With r2SCAN, we obtain for TiTaCoNi (space group F4̄3m) a site magnetic moment (max.) of 1.56 Bohr magnetons, a net magnetization of 0.04 T and an absolute spin polarisation at the Fermi level of 35 %.

With r2SCAN+rVV10, we obtain for the (011) surface plane of Er₂HfS₅ (space group Pnma) a specific surface energy of 0.88 J m⁻².

With r2SCAN+rVV10, we obtain for the (21̄1̄3) surface plane of K₂Ba₆Cd₇Sn₉Ge₃₀ (space group R3) (remark: may be polar) a specific surface energy of 0.80 J m⁻².

Calculations on orthorhombic SrPbO3 (space group Pnma) with r2SCAN yield a magnetization M of 0.00 μB/atom.

Calculations on Gd₂W₄O₁₅ (space group P2₁/c) with r2SCAN yield a frequency of the lowest-lying optical mode of 41 cm^-1.

With r2SCAN, we obtain for La₂BeO₄ (space group P2₁/c) a magnetization M of 0.00 μB/atom.

Calculations on Sc₂GaAl (space group Fm3̄m) (spin-orbit: if heavy) with r2SCAN yield a phonon-limited resistivity at 300 K along the most conductive direction (r2SCAN, with any spin-orbit correction) of 19.84 uOhm cm, a maximum-to-minimum directional resistivity ratio from r2SCAN with any spin-orbit coupling correction of 1.00, a phonon contribution to the electrical resistivity at 77 K (Ziman formula) of 3.43 uOhm cm, a temperature coefficient of the phonon-limited resistivity at 300 K (r2SCAN, with any spin-orbit correction) of 0.361 % per K, a Drude relaxation time at 300 K (r2SCAN, with any spin-orbit correction) of 18.0 fs and an ω_p (r2SCAN + SOC correction, if any) of 3.70 eV.

With AMSET without the carriers' screening of phonons (r2SCAN's bands fitted to HSE06's, with spin-orbit coupling), we obtain for Zn₂Sb₃As (space group P4₁) (temperature: 900, bands: hse06, carriers: electrons, doping: 19) a 1/τ_POP (electrons, pure crystal, 900 K) of 25.1 per ps and a thermoelectric power from AMSET for 10¹⁹ electrons/cm³ at 900 K of -500 μV/K.

Calculations on (NO)(PF₆) (nitrosonium hexafluorophosphate) (space group P1) with the Bethe-Salpeter equation for an X-ray absorption spectrum (on r2SCAN's bands) yield a X-ray absorption cross section at the first maximum of the nitrogen K edge from the Bethe–Salpeter equation of 16.46 Mb.

With r2SCAN+rVV10, we obtain for Bi₂Mo₃Te₃ (space group C2/m) a theoretical density of 7.87 g/cm3.

With r2SCAN, we obtain for AlZr₈N₇ (space group P6₃/mmc) a computed electronic band gap of 0.00 eV.

With optB86b-vdW, we obtain for Mo₂SiSe₂S₄ (space group C2/m) a theoretical density of 4.94 g/cm3 and a formation energy with respect to competing phases of 20 meV atom⁻¹.

With r2SCAN+U, we obtain for Tl₂VO₄ (space group P2₁/m) a V/N of 16.6 A^3/atom.

With r2SCAN, we obtain for Zn₁₁SiSb₁₀ (space group P1) (temperature: 300) a max. principal κ_L (300 K, BTE, r2SCAN) of 1.84 W m⁻¹ K⁻¹, an isotopically pure average lattice thermal conductivity at 300 K (r2SCAN, BTE) of 1.69 W m⁻¹ K⁻¹, a four-phonon contribution to the total scattering rate of heat-carrying phonons at 300 K (BTE, r2SCAN) of 8.7 %, a phonon mean free path at 50% cumulative lattice thermal conductivity at 300 K (BTE, r2SCAN) of 107.0 nm, a κ_ph,a (300 K, r2SCAN BTE) of 1.75 W m⁻¹ K⁻¹ and a κ_lat,b (300 K, BTE, r2SCAN) of 1.71 W m⁻¹ K⁻¹.

With HSE06, we obtain for wurtzite GaAs (space group P63mc) a computed min. direct gap of 1.33 eV. Experimentally, GaAs (F-43m) has a band gap of 1.42 eV (298 K, direct).

With r2SCAN+U, we obtain for Ti₂O₂Te (space group C2) a theoretical density of 5.71 g/cm3, a formation energy with respect to competing phases of 192 meV atom⁻¹ and a density of states at the Fermi energy of 0.21 per eV per atom.

With Boltzmann equation in PET-MAD, on a structure that the potential relaxed and DFT didn't, we obtain for YNb₃O₆ (space group P6₃22) (temperature: 300) an average phonon thermal conductivity at 300 K from Boltzmann transport with an ML potential of 21.98 W m⁻¹ K⁻¹, a highest principal lattice thermal conductivity at 300 K from the Peierls–Boltzmann equation with a machine-learned force field of 26.52 W m⁻¹ K⁻¹, a lattice thermal conductivity along the least conductive direction at 300 K (BTE, machine-learned potential) of 12.92 W m⁻¹ K⁻¹, a max/min LTC anisotropy at 300 K (MLIP-BTE) of 2.05, a mean lattice contribution to the thermal conductivity at 300 K with all elements monoisotopic (Boltzmann equation, machine-learnt potential) of 22.42 W m⁻¹ K⁻¹ and an average phonon linewidth-to-frequency ratio at 300 K from the Boltzmann transport equation with a machine-learned interatomic potential of 0.51 %.

With r2SCAN, we obtain for the (111) surface plane of pyrochlore gadolinium stannate a specific surface energy of 1.38 J m⁻².

Calculations on BaNiO₃ (barium nickelate) (space group P6₃cm) (temperature: 300) with r2SCAN+U yield a largest principal value of the r2SCAN+U BTE lattice thermal conductivity tensor at 300 K of 39.18 W m⁻¹ K⁻¹, a κ_l,avg (300 K, isotopically pure, BTE, r²SCAN+U) of 16.20 W m⁻¹ K⁻¹, a four-phonon contribution to the total scattering rate of heat-carrying phonons at 300 K (BTE, r2SCAN+U) of 11.0 %, a phonon mean free path at 50% cumulative lattice thermal conductivity at 300 K (BTE, r2SCAN+U) of 24.4 nm, a r2SCAN+U phonon thermal conductivity in the a direction at 300 K from Boltzmann transport theory of 2.63 W m⁻¹ K⁻¹ and a b-axis κ_L at 300 K from the phonon BTE with r2SCAN+U of 2.63 W m⁻¹ K⁻¹.

Calculations on Ca₂Th₃BAs₃ (space group P6₃/mcm) with r2SCAN yield a shear modulus of 37 GPa and a Young's modulus (Y) of 94.8 GPa.

With PBEsol, we obtain for Zr₃B₄N (space group R3̄m) a theoretical density of 6.53 g/cm3, a formation energy with respect to competing phases of 35 meV atom⁻¹ and a density of states at the Fermi energy of 0.23 per eV per atom.

With r2SCAN, we obtain for Be₄IrO₇ (space group F4̄3m) an E_form of -2.15 eV per atom.

With r2SCAN, we obtain for the (111) surface of Na2O (space group Fm-3m) an ionization energy of 3.16 eV.

With r2SCAN, we obtain for NaTaO₂ (space group P2₁/m) an E_form of -2.28 eV per atom.